Task: estimate the optB88-vdW//rev-vdW-DF2 result for the reaction Al(N(CH3)2)3Cl* → Al(N(CH3)2)2Cl* + N(CH3)2* on Al/Ir-terminated IrAl(110) (remark: the same calculation in rev-vdW-DF2 missed its lab check; DFT didn't follow the whole path).
Answer: activation barrier from the adsorbed reactant 0.54 eV

Task: estimate the r2SCAN+rVV10//rev-vdW-DF2 result for the decomposition of surface-bound AlH3Cl to surface-bound AlH3 and chlorine adatom on Cu(111) (remark: the same calculation in rev-vdW-DF2 missed its lab check).
Answer: activation barrier from the adsorbed reactant 0.57 eV

Q: What does rev-vdW-DF2 give for *SiHOH → *SiOH + *H on t-MoSi2(112) (tetragonal phase, Si-terminated) (remark: this method missed its lab check)?
A: The activation barrier from the adsorbed reactant is 0.67 eV.

Task: estimate the rev-vdW-DF2 result for the elementary step AlFI* → AlF* + I* at the Al/Co-terminated (110) surface of CoAl (remark: this method missed its lab check; a bond is so stretched that an adsorbate may be little more than its pieces).
Answer: activation barrier from the adsorbed reactant 0.21 eV

Q: What does rev-vdW-DF2 give for the reaction CH3NH* → CH2NH* + H* on Si-terminated C54-TiSi2(111) (remark: this method missed its lab check)?
A: The activation barrier from the adsorbed reactant is 1.27 eV.

Task: estimate the r2SCAN+rVV10//rev-vdW-DF2 result for Si–Cl bond cleavage in SiCl* to form Si* and Cl* on Si-terminated PtSi(011) (axis convention b < a < c) (remark: the same calculation in rev-vdW-DF2 missed its lab check).
Answer: activation barrier from the adsorbed reactant 0.43 eV

Task: estimate the RPBE//rev-vdW-DF2 result for the surface reaction Ti(NH)F_ads → TiF_ads + NH_ads at the N/Ti-terminated (100) surface of TiN.
Answer: activation barrier from the adsorbed reactant 2.59 eV

Q: What does optB88-vdW//rev-vdW-DF2 give for the elementary step cyclo[CH2CH2CHCHCH]* → CpH* + H* over Mo(111) (remark: the same calculation in rev-vdW-DF2 missed its lab check)?
A: The activation barrier from the adsorbed reactant is 0.23 eV.

Q: What does r2SCAN+rVV10//rev-vdW-DF2 give for the elementary step AlH2I* → AlHI* + H* on the Al-terminated (110) surface of γ-TiAl (remark: the same calculation in rev-vdW-DF2 missed its lab check; a bond is so stretched that an adsorbate may be little more than its pieces; the slab's lower magnetic state isn't used)?
A: The activation barrier from the adsorbed reactant is 0.14 eV.

Q: What does optB88-vdW//rev-vdW-DF2 give for the reaction CHCHCHCHCHO* → CCHCHCHCHO* + H* on Ni(111) (remark: the same calculation in rev-vdW-DF2 missed its lab check)?
A: The activation barrier from the adsorbed reactant is 0.66 eV.

Q: What does RPBE//rev-vdW-DF2 give for the elementary step Al(CH3)2Br* → Al(CH3)2* + Br* at the Al/Sc-terminated (111) surface of Al3Sc (remark: the saddle is mainly another motion than the bond's breaking)?
A: The activation barrier from the adsorbed reactant is 0.22 eV and the energy of the transition state relative to the gas-phase reactant is -0.39 eV.

Task: estimate the rev-vdW-DF2 result for SiN(CH3)2* → N(CH3)2* + Si* on the (10-12) face of TaSi2 terminated by Si (remark: this method missed its lab check).
Answer: activation barrier from the adsorbed reactant 0.76 eV

Task: estimate the optB88-vdW//rev-vdW-DF2 result for the reaction (Cp)* → cyclo[CCHCHCHCH]* + H* on Si-terminated TiSi(210) (axes b < c < a) (remark: the same calculation in rev-vdW-DF2 missed its lab check).
Answer: activation barrier from the adsorbed reactant 1.56 eV

Task: estimate the optB88-vdW//rev-vdW-DF2 result for the decomposition of surface-bound SiH2F to surface-bound SiH2 and fluorine adatom on Ru(0001) (remark: the same calculation in rev-vdW-DF2 missed its lab check).
Answer: activation barrier from the adsorbed reactant 1.36 eV

Q: What does rev-vdW-DF2 give for the reaction SiCH3* → CH3* + Si* on Ni-terminated δ-Ni2Si(100) (axes b < a < c) (remark: this method missed its lab check; the surface itself rearranges)?
A: The activation barrier from the adsorbed reactant is 0.92 eV.

Q: What does r2SCAN+rVV10//rev-vdW-DF2 give for the fragmentation of surface-bound CH3N(CH2)NH2 into surface-bound CH3NCH2 and NH2 on the (001) face of beta-Mo2N terminated by molybdenum and nitrogen (remark: the same calculation in rev-vdW-DF2 missed its lab check)?
A: The activation barrier from the adsorbed reactant is 0.38 eV.

Q: What does RPBE//rev-vdW-DF2 give for IrCl(CO)* -> Ir(CO)* + Cl* on IrSi(011) with Si termination, in the b < a < c setting?
A: The activation barrier from the adsorbed reactant is 0.38 eV.

Q: What does RPBE//rev-vdW-DF2 give for the reaction Ni(CH3N(CH3)CHCH(CH3)O)(dmap)* → Ni(dmap)* + CH3N(CH3)CHCH(CH3)O* on Si-terminated NiSi2(111) (dmap: 1-dimethylamino-2-propoxide) (remark: an earlier saddle may be higher; the top lies below the separated reactants or products)?
A: The activation barrier from the adsorbed reactant is -0.25 eV.

Task: estimate the rev-vdW-DF2 result for the surface reaction CH3CH(CH3)NC(CH3)NC(CH)CH3_ads → CH3CH(CH3)NCCH3_ads + CH3C(CH)N_ads at the Al/Ni-terminated (110) surface of NiAl (remark: this method missed its lab check).
Answer: activation barrier from the adsorbed reactant 1.06 eV

Q: What does RPBE//rev-vdW-DF2 give for the reaction CH3CH(CH2)NC(CH3)NCH(CH3)CH3* → CH3CH(CH3)NC(CH3)NC(CH2)CH3* + H* on Al-terminated θ-CuAl2(001)?
A: The activation barrier from the adsorbed reactant is 1.10 eV.

Q: What does RPBE//rev-vdW-DF2 give for I atom transfer from adsorbed SiClI3 to the Si-terminated NbSi2(10-12) surface, leaving SiClI2* (remark: the surface itself rearranges; the reactant is unbound in this method, so this means little)?
A: The activation barrier from the adsorbed reactant is 0.17 eV.

Q: What does rev-vdW-DF2 give for *WBr5 → *WBr4 + *Br on t-WSi2(112) (tetragonal phase, Si-terminated) (remark: this method missed its lab check; the barrier may be too low, as DFT didn't follow the whole path)?
A: The activation barrier from the adsorbed reactant is 0.11 eV and the energy of the transition state relative to the gas-phase reactant is -3.30 eV.

Task: estimate the r2SCAN+rVV10//rev-vdW-DF2 result for the elementary step CH3NC(CH3)NCH* → CH3NC(CH3)NC* + H* at the Al/Rh-terminated (110) surface of RhAl (remark: the same calculation in rev-vdW-DF2 missed its lab check).
Answer: activation barrier from the adsorbed reactant 1.03 eV

Task: estimate the rev-vdW-DF2 result for the reaction Al(CH3)3* → Al(CH3)2* + CH3* on Al-terminated RuAl(100) (remark: this method missed its lab check).
Answer: activation barrier from the adsorbed reactant 0.95 eV and energy of the transition state relative to the gas-phase reactant -0.54 eV

Task: estimate the r2SCAN+rVV10//rev-vdW-DF2 result for the decomposition of surface-bound SiF4 to surface-bound SiF3 and fluorine adatom on W(110) (remark: the same calculation in rev-vdW-DF2 missed its lab check; DFT didn't follow the whole path).
Answer: activation barrier from the adsorbed reactant 0.09 eV and energy of the transition state relative to the gas-phase reactant -0.23 eV

Q: What does rev-vdW-DF2 give for the reaction SiH2OC(CF3)(CHC(CF3)(O))* → hfac* + SiH2* on Ir(211) (hfac: hexafluoroacetylacetonate) (remark: this method missed its lab check; a pose with a barely broken bond is lower)?
A: The activation barrier from the adsorbed reactant is 1.13 eV.

Task: estimate the optB88-vdW//rev-vdW-DF2 result for Ru(CO)2* dissociation to Ru(CO)* + CO* over the Ru/Si-terminated CsCl-type RuSi(110) slab (remark: the same calculation in rev-vdW-DF2 missed its lab check).
Answer: activation barrier from the adsorbed reactant 0.70 eV

Q: What does rev-vdW-DF2 give for the reaction SiCl2* → SiCl* + Cl* on Si-terminated CoSi2(111) (remark: this method missed its lab check)?
A: The activation barrier from the adsorbed reactant is 0.71 eV and the energy of the transition state relative to the gas-phase reactant is -1.54 eV.

Q: What does rev-vdW-DF2 give for F atom transfer from adsorbed Al(CH3)F2 to the Al-terminated Al3Ti(110) surface, leaving Al(CH3)F* (remark: this method missed its lab check)?
A: The activation barrier from the adsorbed reactant is 0.59 eV and the energy of the transition state relative to the gas-phase reactant is -1.26 eV.